Relaxed structures from a DFT study of Si on W's site beside a vacancy of Se in free-standing monolayer 2H-WSe2

They can include metastable forms and reference structures, such as a clean host or a free molecule. Learned potentials proposed many of the starting structures, and made any amorphous part.

A slab (Se71SiW35, charge +1, net moment 1 μB), relaxed in HSE06:
107
Lattice="19.7233 0 0 -9.8616 17.0809 0 0 0 19" pbc="T T F"
Se 3.304 1.89 7.828
Se 6.586 1.9 7.833
Se 9.862 1.897 7.827
Se 13.137 1.9 7.833
Se 16.419 1.89 7.828
Se 8.223 4.748 7.824
Se 11.501 4.748 7.824
Se -1.654 4.779 7.777
Se 1.653 4.78 7.777
Se 4.938 4.761 7.835
Se 14.785 4.761 7.835
Se -3.296 7.618 7.822
Se 3.296 7.618 7.822
Se 6.579 7.598 7.828
Se 9.862 7.592 7.83
Se 13.144 7.597 7.828
Se -4.931 10.442 7.836
Se -1.642 10.442 7.833
Se 1.642 10.442 7.833
Se 4.93 10.442 7.836
Se 8.216 10.431 7.845
Se 11.508 10.431 7.845
Se 9.862 13.249 7.85
Se -6.575 13.274 7.847
Se -3.289 13.283 7.848
Se 0 13.283 7.837
Se 3.289 13.283 7.848
Se 6.575 13.275 7.847
Se -4.902 16.119 7.842
Se -1.637 16.128 7.833
Se 1.637 16.128 7.833
Se 4.902 16.119 7.842
Se 0 7.583 7.851
Se -8.191 16.17 7.925
Se 8.191 16.17 7.925
W 3.381 0.017 9.53
W 9.862 0.001 9.495
W 16.343 0.017 9.53
W 4.943 2.854 9.493
W 8.226 2.852 9.491
W 11.497 2.852 9.491
W 14.78 2.854 9.493
W 1.787 3.001 9.485
W 17.935 3.001 9.485
W 0 5.647 9.491
W -3.282 5.73 9.485
W 3.282 5.73 9.484
W 6.585 5.703 9.489
W 9.862 5.695 9.49
W 13.138 5.703 9.489
W -1.656 8.547 9.494
W 1.655 8.547 9.494
W 4.935 8.544 9.495
W 8.218 8.532 9.498
W 11.505 8.532 9.498
W 14.788 8.544 9.495
W -6.565 11.376 9.509
W -3.284 11.38 9.502
W 0 11.385 9.499
W 3.284 11.38 9.502
W 6.565 11.376 9.509
W 9.862 11.361 9.517
W 8.21 14.144 9.542
W 11.514 14.144 9.542
W -4.933 14.229 9.515
W -1.638 14.234 9.502
W 1.638 14.234 9.502
W 4.932 14.229 9.516
W -3.269 17.077 9.502
W 3.268 17.077 9.502
Si 9.861 16.203 9.618
Se 0 1.503 9.847
Se 4.937 4.767 11.142
Se 14.786 4.767 11.142
Se 0 7.577 11.136
Se 3.314 1.924 11.179
Se 6.59 1.911 11.156
Se 9.862 1.902 11.156
Se 13.133 1.911 11.156
Se 16.409 1.924 11.18
Se 8.222 4.748 11.154
Se 11.501 4.748 11.154
Se -1.664 4.766 11.198
Se 1.663 4.766 11.198
Se -3.295 7.607 11.162
Se 3.295 7.607 11.162
Se 6.576 7.589 11.159
Se 9.862 7.583 11.16
Se 13.147 7.589 11.159
Se -4.923 10.429 11.168
Se -1.639 10.435 11.164
Se 1.639 10.435 11.164
Se 4.923 10.429 11.168
Se 8.209 10.413 11.171
Se 11.514 10.413 11.171
Se -6.552 13.249 11.197
Se 6.551 13.249 11.197
Se 9.862 13.219 11.221
Se -3.277 13.276 11.165
Se 0 13.281 11.165
Se 3.276 13.276 11.165
Se -8.12 16.12 11.223
Se -4.875 16.121 11.189
Se -1.63 16.132 11.165
Se 1.63 16.132 11.165
Se 4.875 16.121 11.189
Se 8.12 16.12 11.223

A slab (Se71SiW35, charge -1, net moment 1 μB), relaxed in HSE06:
107
Lattice="19.7233 0 0 -9.8616 17.0809 0 0 0 19" pbc="T T F"
Se 3.389 1.891 7.779
Se 6.621 1.891 7.832
Se 9.862 1.892 7.837
Se 13.102 1.891 7.832
Se 16.335 1.892 7.778
Se -1.666 4.733 7.801
Se 1.666 4.733 7.801
Se 8.226 4.752 7.835
Se 11.497 4.752 7.835
Se -3.294 7.603 7.825
Se 3.294 7.603 7.825
Se 6.579 7.6 7.836
Se 9.861 7.602 7.84
Se 13.144 7.6 7.836
Se -4.929 10.439 7.84
Se -1.639 10.423 7.834
Se 1.639 10.423 7.834
Se 4.929 10.439 7.84
Se 8.215 10.445 7.839
Se 11.508 10.445 7.838
Se -6.563 13.281 7.822
Se -3.278 13.271 7.839
Se 0 13.267 7.838
Se 3.278 13.271 7.839
Se 6.563 13.281 7.822
Se 9.862 13.283 7.832
Se -4.879 16.117 7.836
Se -1.626 16.115 7.83
Se 1.626 16.115 7.83
Se 4.878 16.117 7.836
Se 4.945 4.757 7.861
Se 14.778 4.757 7.86
Se 0 7.547 7.869
Se -8.156 16.192 7.856
Se 8.156 16.191 7.856
W 3.406 0.061 9.5
W 16.317 0.061 9.499
Se 0 1.61 9.487
W 4.986 2.824 9.5
W 14.737 2.824 9.5
W 1.942 2.939 9.501
W 8.236 2.852 9.499
W 11.487 2.852 9.499
W 17.781 2.939 9.501
W 0 5.609 9.501
W -3.275 5.733 9.5
W 3.274 5.733 9.5
W 6.596 5.709 9.499
W 9.861 5.7 9.499
W 13.127 5.709 9.499
W -4.932 8.542 9.499
W -1.66 8.533 9.499
W 1.66 8.533 9.499
W 4.932 8.542 9.499
W 8.216 8.55 9.499
W 11.507 8.551 9.499
W -6.568 11.396 9.499
W -3.276 11.375 9.499
W 0 11.369 9.499
W 3.276 11.375 9.499
W 6.568 11.396 9.499
W 9.862 11.389 9.499
W -8.186 14.193 9.498
W -4.924 14.217 9.498
W -1.635 14.224 9.498
W 1.635 14.224 9.498
W 4.924 14.218 9.498
W 8.186 14.193 9.498
Si 9.861 16.304 9.497
W -3.243 17.068 9.499
W 0 17.067 9.499
W 3.242 17.068 9.499
Se 4.945 4.757 11.139
Se 14.778 4.757 11.139
Se 0 7.548 11.131
Se -8.159 16.193 11.139
Se 8.158 16.193 11.138
Se 3.39 1.89 11.222
Se 6.622 1.891 11.166
Se 9.862 1.891 11.16
Se 13.102 1.891 11.166
Se 16.333 1.89 11.221
Se -1.667 4.733 11.201
Se 1.666 4.734 11.201
Se 8.227 4.752 11.163
Se 11.497 4.752 11.163
Se -3.294 7.604 11.173
Se 3.294 7.604 11.174
Se 6.579 7.601 11.163
Se 9.862 7.602 11.158
Se 13.144 7.601 11.162
Se -4.929 10.439 11.158
Se -1.639 10.423 11.164
Se 1.639 10.423 11.164
Se 4.929 10.439 11.158
Se 8.216 10.446 11.159
Se 11.508 10.446 11.159
Se -6.563 13.282 11.175
Se -3.278 13.271 11.158
Se 0 13.267 11.159
Se 3.278 13.271 11.158
Se 6.563 13.282 11.175
Se 9.862 13.284 11.165
Se -4.878 16.116 11.162
Se -1.625 16.115 11.167
Se 1.625 16.115 11.167
Se 4.878 16.116 11.162

A slab (Se71SiW35, charge -2, net moment 2 μB), relaxed in HSE06:
107
Lattice="19.7233 0 0 -9.8616 17.0809 0 0 0 19" pbc="T T F"
Se 3.44 1.875 7.744
Se 16.284 1.876 7.745
Se 6.645 1.879 7.829
Se 9.862 1.882 7.837
Se 13.078 1.879 7.829
Se -1.648 4.739 7.815
Se 1.647 4.738 7.816
Se 8.229 4.749 7.838
Se 11.494 4.749 7.838
Se -3.298 7.593 7.832
Se 3.298 7.592 7.832
Se 6.58 7.599 7.84
Se 9.861 7.604 7.844
Se 13.143 7.6 7.84
Se -4.933 10.441 7.843
Se -1.642 10.42 7.839
Se 1.642 10.42 7.839
Se 4.933 10.441 7.843
Se 8.218 10.453 7.842
Se 11.506 10.453 7.842
Se -6.567 13.293 7.826
Se -3.277 13.267 7.841
Se 0 13.259 7.839
Se 3.277 13.267 7.841
Se 6.568 13.293 7.826
Se 9.862 13.305 7.839
Se -4.871 16.111 7.839
Se -1.621 16.104 7.831
Se 1.621 16.104 7.831
Se 4.871 16.111 7.839
Se 4.953 4.743 7.864
Se 14.77 4.743 7.864
Se 0 7.571 7.851
Se -8.161 16.222 7.865
Se 8.161 16.222 7.865
W 3.424 0.074 9.5
W 16.299 0.074 9.5
Se 0 1.721 9.498
W 5.015 2.795 9.501
W 8.246 2.845 9.501
W 11.477 2.845 9.501
W 14.708 2.795 9.501
W 2.05 2.912 9.5
W 17.673 2.914 9.5
W -3.278 5.718 9.501
W -0.001 5.672 9.5
W 3.278 5.718 9.501
W 6.6 5.706 9.501
W 9.861 5.701 9.501
W 13.123 5.706 9.501
W -1.655 8.529 9.501
W 1.655 8.529 9.501
W 4.935 8.544 9.501
W 14.787 8.544 9.501
W 8.217 8.555 9.501
W 11.506 8.555 9.501
W -6.571 11.405 9.501
W -3.28 11.375 9.501
W 0 11.366 9.501
W 3.28 11.375 9.501
W 6.571 11.405 9.501
W 9.862 11.402 9.501
W -8.187 14.218 9.5
W -4.919 14.214 9.501
W -1.633 14.215 9.501
W 1.633 14.215 9.501
W 4.919 14.214 9.501
W 8.188 14.218 9.5
Si 9.862 16.401 9.5
W -3.23 17.061 9.501
W 0 17.057 9.501
W 3.23 17.061 9.501
Se 4.953 4.742 11.138
Se 14.77 4.743 11.138
Se 0 7.571 11.15
Se -8.161 16.222 11.134
Se 8.161 16.223 11.134
Se 6.644 1.879 11.173
Se 9.862 1.882 11.165
Se 13.079 1.879 11.173
Se -1.647 4.739 11.185
Se 1.646 4.737 11.184
Se 8.229 4.749 11.164
Se 11.494 4.749 11.164
Se -3.298 7.593 11.17
Se 3.297 7.592 11.17
Se 6.58 7.599 11.162
Se 9.861 7.604 11.158
Se 13.143 7.6 11.162
Se -4.933 10.441 11.159
Se -1.642 10.42 11.163
Se 1.642 10.419 11.163
Se 4.933 10.441 11.159
Se 8.218 10.454 11.16
Se 11.506 10.454 11.16
Se -6.568 13.293 11.175
Se -3.277 13.267 11.162
Se 0 13.259 11.163
Se 3.277 13.267 11.162
Se 6.568 13.294 11.175
Se 9.862 13.306 11.161
Se -4.872 16.111 11.162
Se -1.622 16.104 11.171
Se 1.622 16.104 11.171
Se 4.872 16.111 11.162
Se 3.439 1.875 11.256
Se 16.284 1.875 11.255

A slab (Se71SiW35, charge +2), relaxed in rev-vdW-DF2:
107
Lattice="19.8263 0 0 -9.9132 17.1701 0 0 0 19" pbc="T T F"
Se -1.653 4.839 7.75
Se 1.653 4.837 7.749
Se 3.243 1.936 7.848
Se 6.597 1.924 7.82
Se 9.914 1.916 7.815
Se 13.23 1.924 7.821
Se 4.956 4.787 7.817
Se 8.262 4.769 7.817
Se 11.566 4.769 7.817
Se 14.871 4.788 7.819
Se 6.611 7.627 7.812
Se 9.914 7.617 7.812
Se 13.216 7.627 7.813
Se -3.315 7.66 7.815
Se 0 7.654 7.828
Se 3.315 7.659 7.814
Se -4.951 10.488 7.81
Se -1.65 10.508 7.814
Se 1.651 10.508 7.814
Se 4.952 10.488 7.81
Se 8.255 10.461 7.815
Se 11.572 10.462 7.815
Se -6.591 13.316 7.802
Se 6.592 13.316 7.803
Se 9.913 13.277 7.785
Se -3.301 13.356 7.821
Se 0.001 13.364 7.815
Se 3.302 13.355 7.822
Se -8.183 16.198 7.817
Se -4.917 16.208 7.8
Se -1.646 16.226 7.817
Se 1.648 16.226 7.817
Se 4.918 16.208 7.801
Se 8.184 16.198 7.818
Se 16.585 1.936 7.851
W 6.612 0.006 9.5
W 9.914 0.012 9.5
W 13.215 0.006 9.501
Se -0.001 1.407 9.498
W 4.942 2.887 9.499
W 8.26 2.865 9.5
W 11.567 2.865 9.501
W 14.885 2.887 9.501
W -1.646 3.11 9.5
W 1.647 3.107 9.499
W 0.001 5.713 9.5
W 6.609 5.728 9.5
W 9.914 5.721 9.5
W 13.218 5.729 9.501
W -3.301 5.756 9.501
W 3.3 5.755 9.5
W -1.662 8.607 9.5
W 1.663 8.606 9.5
W 4.966 8.591 9.5
W 8.263 8.564 9.5
W 11.564 8.564 9.5
W 14.861 8.592 9.501
W -3.306 11.445 9.5
W 3.306 11.444 9.5
W 6.599 11.423 9.5
W 9.913 11.402 9.499
W 13.228 11.423 9.5
W 0.001 11.458 9.5
W 8.252 14.187 9.499
W 11.576 14.187 9.499
W -4.963 14.308 9.499
W -1.648 14.318 9.5
W 1.649 14.318 9.501
W 4.964 14.307 9.5
Si 9.914 16.191 9.497
W -6.531 17.156 9.498
W 6.532 17.155 9.5
Se 3.242 1.935 11.15
Se 6.597 1.924 11.18
Se 9.914 1.916 11.186
Se 13.23 1.924 11.181
Se 16.585 1.936 11.151
Se 4.956 4.787 11.182
Se 8.261 4.769 11.184
Se 11.566 4.77 11.184
Se 14.871 4.788 11.183
Se 6.611 7.627 11.188
Se 9.913 7.617 11.189
Se 13.216 7.627 11.189
Se -3.315 7.66 11.187
Se 0.001 7.654 11.173
Se 3.315 7.658 11.186
Se -4.952 10.489 11.19
Se -1.65 10.508 11.187
Se 1.651 10.507 11.187
Se 4.952 10.488 11.19
Se 8.255 10.462 11.185
Se 11.572 10.462 11.185
Se -6.592 13.317 11.196
Se 6.593 13.316 11.197
Se 9.914 13.278 11.212
Se -3.302 13.356 11.178
Se 0 13.364 11.186
Se 3.302 13.355 11.179
Se -8.184 16.198 11.179
Se -4.918 16.209 11.198
Se -1.647 16.227 11.184
Se 1.647 16.226 11.184
Se 4.919 16.208 11.2
Se 8.186 16.199 11.179
Se -1.653 4.839 11.251
Se 1.653 4.836 11.25

A slab (Se71SiW35, charge +1, net moment 1 μB), relaxed in rev-vdW-DF2:
107
Lattice="19.8263 0 0 -9.9132 17.1701 0 0 0 19" pbc="T T F"
Se -8.149 16.211 7.747
Se 8.148 16.211 7.747
Se 3.338 1.938 7.798
Se 6.628 1.922 7.825
Se 9.913 1.913 7.826
Se 13.198 1.922 7.825
Se 16.489 1.937 7.799
Se -1.669 4.783 7.789
Se 1.669 4.783 7.789
Se 4.963 4.791 7.845
Se 8.266 4.775 7.827
Se 11.561 4.775 7.828
Se 14.864 4.79 7.845
Se -3.312 7.642 7.822
Se 3.311 7.643 7.822
Se 6.611 7.631 7.822
Se 9.913 7.626 7.821
Se 13.216 7.63 7.822
Se -4.949 10.483 7.814
Se -1.647 10.486 7.818
Se 1.647 10.486 7.819
Se 4.949 10.483 7.814
Se 8.252 10.472 7.809
Se 11.574 10.472 7.809
Se -6.582 13.321 7.781
Se -3.291 13.344 7.816
Se 0 13.348 7.818
Se 3.291 13.345 7.817
Se 6.581 13.321 7.781
Se 9.913 13.298 7.756
Se -4.896 16.207 7.793
Se -1.637 16.217 7.817
Se 1.637 16.217 7.817
Se 4.895 16.207 7.793
Se 0 7.611 7.852
Se -0.001 1.543 9.076
Si 9.913 16.289 9.364
W 3.404 0.026 9.469
W 6.631 -0.001 9.501
W 9.913 0.001 9.507
W 13.196 -0.001 9.501
W 16.422 0.026 9.469
W 4.973 2.864 9.51
W 8.271 2.87 9.511
W 11.556 2.87 9.511
W 14.853 2.864 9.511
W 1.817 3.012 9.524
W 18.01 3.012 9.525
W 0 5.666 9.517
W 6.622 5.735 9.513
W 9.913 5.728 9.511
W 13.204 5.735 9.514
W -3.296 5.757 9.522
W 3.296 5.758 9.522
W -1.666 8.59 9.51
W 1.666 8.589 9.51
W 4.961 8.589 9.507
W 8.262 8.581 9.502
W 11.564 8.581 9.502
W 14.865 8.589 9.507
W -6.6 11.439 9.491
W -3.301 11.439 9.5
W 0 11.442 9.503
W 3.301 11.439 9.5
W 6.6 11.439 9.491
W 9.913 11.427 9.481
W 8.246 14.227 9.452
W 11.581 14.227 9.452
W -4.956 14.304 9.485
W -1.646 14.309 9.5
W 1.646 14.309 9.5
W 4.956 14.304 9.485
Se -8.234 16.268 11.084
Se 8.234 16.268 11.085
Se 3.326 1.9 11.201
Se 6.626 1.91 11.19
Se 9.913 1.907 11.194
Se 13.2 1.91 11.191
Se 16.5 1.9 11.202
Se 4.967 4.785 11.185
Se 8.267 4.775 11.197
Se 11.559 4.775 11.197
Se 14.859 4.785 11.185
Se 0 7.619 11.17
Se 6.615 7.64 11.194
Se 9.913 7.636 11.19
Se 13.211 7.64 11.194
Se -3.315 7.656 11.202
Se 3.315 7.656 11.202
Se -4.958 10.498 11.184
Se -1.651 10.496 11.19
Se 1.651 10.495 11.19
Se 4.958 10.498 11.185
Se 8.261 10.492 11.174
Se 11.566 10.492 11.174
Se -6.61 13.35 11.171
Se 6.61 13.35 11.171
Se 9.913 13.332 11.163
Se -3.305 13.352 11.173
Se 0 13.351 11.185
Se 3.305 13.351 11.174
Se -4.926 16.204 11.179
Se -1.644 16.212 11.189
Se 1.644 16.212 11.189
Se 4.926 16.204 11.179
Se -1.66 4.798 11.253
Se 1.661 4.798 11.251

A slab (Se71SiW35), relaxed in rev-vdW-DF2:
107
Lattice="19.8263 0 0 -9.9132 17.1701 0 0 0 19" pbc="T T F"
Se 3.364 1.941 7.785
Se 6.637 1.917 7.834
Se 9.913 1.911 7.839
Se 13.189 1.917 7.834
Se 16.462 1.94 7.786
Se -1.673 4.763 7.809
Se 1.673 4.763 7.809
Se 8.266 4.778 7.838
Se 11.56 4.778 7.838
Se -3.309 7.637 7.83
Se 3.309 7.637 7.83
Se 6.61 7.634 7.834
Se 9.913 7.633 7.835
Se 13.216 7.634 7.834
Se -4.947 10.483 7.828
Se -1.646 10.48 7.83
Se 1.646 10.48 7.83
Se 4.947 10.484 7.829
Se 8.253 10.483 7.82
Se 11.573 10.483 7.82
Se -6.577 13.325 7.786
Se -3.288 13.343 7.827
Se 0 13.343 7.831
Se 3.288 13.343 7.827
Se 6.577 13.325 7.786
Se 9.913 13.322 7.781
Se -8.145 16.221 7.755
Se -4.895 16.209 7.809
Se -1.634 16.212 7.825
Se 1.635 16.212 7.826
Se 4.895 16.209 7.81
Se 8.146 16.22 7.756
Se 4.964 4.79 7.86
Se 14.862 4.789 7.86
Se 0 7.601 7.863
Se 0 1.557 9.021
Si 9.913 16.309 9.372
W 3.409 0.056 9.476
W 16.418 0.056 9.477
W 4.984 2.856 9.52
W 8.272 2.872 9.521
W 11.555 2.872 9.521
W 14.843 2.856 9.52
W 1.853 2.959 9.528
W 17.973 2.96 9.528
W 0 5.659 9.523
W 6.625 5.738 9.523
W 9.913 5.73 9.521
W 13.201 5.738 9.523
W -3.291 5.757 9.531
W 3.291 5.757 9.531
W -4.957 8.586 9.517
W -1.665 8.583 9.52
W 1.665 8.583 9.52
W 4.957 8.586 9.517
W 8.259 8.59 9.513
W 11.567 8.59 9.513
W -6.6 11.448 9.5
W -3.296 11.438 9.51
W 0 11.436 9.514
W 3.296 11.438 9.51
W 6.6 11.448 9.501
W 9.913 11.437 9.49
W -8.22 14.248 9.462
W 8.22 14.248 9.462
W -4.954 14.298 9.494
W -1.645 14.307 9.51
W 1.645 14.307 9.511
W 4.954 14.298 9.494
W -3.272 17.164 9.51
W 0 17.165 9.517
W 3.272 17.164 9.511
Se -8.236 16.283 11.088
Se 8.237 16.284 11.088
Se 3.356 1.898 11.226
Se 6.635 1.906 11.2
Se 9.913 1.906 11.201
Se 13.192 1.906 11.201
Se 16.47 1.898 11.227
Se -1.66 4.771 11.245
Se 1.661 4.771 11.244
Se 4.969 4.782 11.189
Se 8.268 4.777 11.207
Se 11.559 4.777 11.207
Se 14.858 4.782 11.19
Se -3.311 7.649 11.213
Se 0 7.606 11.178
Se 3.311 7.649 11.213
Se 6.614 7.643 11.202
Se 9.913 7.643 11.196
Se 13.212 7.643 11.202
Se -4.957 10.499 11.191
Se -1.65 10.489 11.2
Se 1.65 10.489 11.2
Se 4.957 10.499 11.191
Se 8.262 10.503 11.183
Se 11.565 10.503 11.183
Se 0 13.347 11.193
Se -6.605 13.356 11.186
Se -3.303 13.35 11.183
Se 3.303 13.35 11.183
Se 6.605 13.356 11.186
Se 9.913 13.354 11.158
Se -4.928 16.207 11.18
Se -1.642 16.208 11.201
Se 1.642 16.208 11.201
Se 4.928 16.207 11.18

A slab (Se71SiW35, charge -1, net moment 1 μB), relaxed in rev-vdW-DF2:
107
Lattice="19.8263 0 0 -9.9132 17.1701 0 0 0 19" pbc="T T F"
Se 3.401 1.901 7.757
Se 6.654 1.903 7.812
Se 9.913 1.903 7.817
Se 13.172 1.903 7.81
Se 16.426 1.901 7.756
Se -1.67 4.756 7.777
Se 1.67 4.756 7.778
Se 4.969 4.781 7.842
Se 8.269 4.778 7.814
Se 11.557 4.778 7.813
Se 14.857 4.781 7.84
Se -3.311 7.643 7.803
Se 0 7.59 7.848
Se 3.311 7.642 7.804
Se 6.613 7.642 7.815
Se 9.913 7.644 7.82
Se 13.213 7.642 7.814
Se -4.954 10.495 7.819
Se -1.647 10.479 7.813
Se 1.647 10.479 7.813
Se 4.954 10.495 7.819
Se 8.259 10.505 7.818
Se 11.567 10.505 7.818
Se -3.293 13.341 7.819
Se 0 13.338 7.817
Se 3.293 13.341 7.819
Se -6.593 13.354 7.801
Se 6.594 13.353 7.8
Se 9.913 13.364 7.817
Se -4.9 16.201 7.816
Se -1.634 16.202 7.81
Se 1.634 16.201 7.809
Se 4.9 16.201 7.815
Se -8.19 16.28 7.837
Se 8.19 16.28 7.836
W 3.429 0.06 9.501
W 16.398 0.06 9.5
Se 0 1.624 9.503
W 5.01 2.836 9.5
W 14.817 2.836 9.498
W 8.278 2.869 9.498
W 11.548 2.869 9.498
W 1.956 2.961 9.501
W 17.87 2.961 9.5
W 0 5.641 9.499
W 6.63 5.74 9.498
W 9.913 5.732 9.497
W 13.196 5.74 9.497
W -3.287 5.764 9.498
W 3.288 5.764 9.499
W -4.956 8.588 9.497
W -1.669 8.579 9.498
W 1.669 8.579 9.498
W 4.956 8.588 9.498
W 8.259 8.598 9.498
W 11.567 8.598 9.497
W -3.293 11.436 9.498
W 0 11.43 9.498
W 3.293 11.436 9.498
W -6.601 11.459 9.498
W 6.601 11.459 9.498
W 9.913 11.453 9.499
W -8.217 14.274 9.501
W -4.946 14.293 9.5
W -1.642 14.3 9.499
W 1.642 14.3 9.498
W 4.946 14.293 9.499
W 8.217 14.274 9.5
Si 9.913 16.373 9.502
W -3.258 17.159 9.5
W 0 17.157 9.498
W 3.258 17.159 9.498
Se 0 7.591 11.148
Se 3.402 1.902 11.244
Se 6.655 1.904 11.187
Se 9.913 1.903 11.179
Se 13.171 1.904 11.186
Se 16.424 1.902 11.243
Se -1.67 4.758 11.221
Se 1.67 4.758 11.221
Se 4.97 4.782 11.157
Se 8.269 4.779 11.182
Se 11.557 4.779 11.181
Se 14.857 4.782 11.155
Se -3.311 7.643 11.192
Se 3.311 7.643 11.193
Se 6.613 7.642 11.181
Se 9.913 7.644 11.175
Se 13.213 7.642 11.18
Se -4.954 10.495 11.177
Se -1.647 10.479 11.183
Se 1.647 10.479 11.183
Se 4.954 10.495 11.177
Se 8.259 10.504 11.178
Se 11.568 10.504 11.178
Se -3.292 13.341 11.178
Se 0 13.337 11.179
Se 3.292 13.341 11.178
Se -6.593 13.352 11.199
Se 6.593 13.353 11.198
Se 9.913 13.362 11.183
Se -4.899 16.201 11.184
Se -1.633 16.201 11.188
Se 1.633 16.201 11.188
Se 4.899 16.201 11.183
Se -8.189 16.279 11.167
Se 8.189 16.279 11.166

A slab (Se71SiW35, charge -2), relaxed in rev-vdW-DF2:
107
Lattice="19.8263 0 0 -9.9132 17.1701 0 0 0 19" pbc="T T F"
Se -8.089 16.153 7.722
Se 8.09 16.153 7.724
Se 3.277 1.968 7.846
Se 16.548 1.967 7.849
Se -6.564 13.308 7.831
Se 6.565 13.309 7.833
Se 9.913 13.316 7.809
Se -4.878 16.2 7.824
Se 4.879 16.201 7.827
Se 6.61 1.917 7.889
Se 9.913 1.915 7.907
Se 13.217 1.917 7.891
Se -1.642 4.786 7.854
Se 1.642 4.787 7.853
Se 4.948 4.787 7.904
Se 8.257 4.772 7.911
Se 11.569 4.772 7.912
Se 14.878 4.786 7.906
Se -3.298 7.633 7.899
Se 0 7.649 7.9
Se 3.298 7.634 7.898
Se 6.602 7.628 7.906
Se 9.913 7.623 7.907
Se 13.224 7.627 7.906
Se -4.94 10.477 7.891
Se -1.646 10.494 7.893
Se 1.647 10.495 7.894
Se 4.94 10.478 7.892
Se 8.25 10.473 7.883
Se 11.577 10.473 7.883
Se -3.281 13.342 7.883
Se 0.001 13.35 7.891
Se 3.282 13.343 7.884
Se -1.631 16.216 7.884
Se 1.632 16.216 7.885
Se -0.001 1.598 8.266
Si 9.915 16.482 9.273
W 3.407 0.027 9.47
W 16.422 0.027 9.473
W -1.611 2.95 9.536
W 1.612 2.95 9.534
W 9.913 11.444 9.539
W -8.225 14.254 9.477
W -4.95 14.307 9.534
W 4.95 14.307 9.536
W 8.226 14.255 9.478
W 4.935 2.865 9.552
W 8.253 2.861 9.583
W 11.573 2.86 9.584
W 14.89 2.865 9.554
W -3.274 5.732 9.58
W 0 5.726 9.562
W 3.274 5.733 9.579
W 6.602 5.728 9.587
W 9.913 5.721 9.591
W 13.224 5.727 9.588
W -4.947 8.584 9.583
W -1.655 8.598 9.58
W 1.654 8.598 9.58
W 4.946 8.585 9.583
W 8.258 8.583 9.58
W 11.569 8.583 9.58
W -6.592 11.443 9.557
W -3.297 11.445 9.572
W 0 11.449 9.578
W 3.297 11.445 9.573
W 6.593 11.443 9.558
W -1.642 14.312 9.569
W 1.643 14.312 9.57
W -3.288 17.157 9.555
W 0 17.168 9.577
W 3.288 17.157 9.557
Se -8.275 16.32 11.036
Se 8.278 16.321 11.038
Se 3.209 1.912 11.186
Se 6.579 1.902 11.242
Se 13.246 1.902 11.244
Se 16.617 1.912 11.189
Se 4.935 4.759 11.25
Se 0 7.632 11.248
Se 8.264 10.511 11.236
Se 11.563 10.511 11.236
Se -6.617 13.375 11.218
Se -3.311 13.364 11.237
Se 3.311 13.364 11.238
Se 6.618 13.375 11.219
Se 9.914 13.387 11.181
Se -4.957 16.217 11.217
Se 4.958 16.217 11.218
Se 9.912 1.907 11.259
Se -1.601 4.76 11.278
Se 1.601 4.76 11.277
Se 8.253 4.766 11.266
Se 11.573 4.766 11.267
Se 14.891 4.759 11.251
Se -3.293 7.629 11.265
Se 3.293 7.629 11.265
Se 6.603 7.635 11.264
Se 9.913 7.636 11.263
Se 13.223 7.635 11.265
Se -4.954 10.5 11.254
Se -1.652 10.501 11.262
Se 1.652 10.5 11.262
Se 4.954 10.5 11.254
Se 0 13.358 11.256
Se -1.654 16.217 11.253
Se 1.653 16.217 11.254
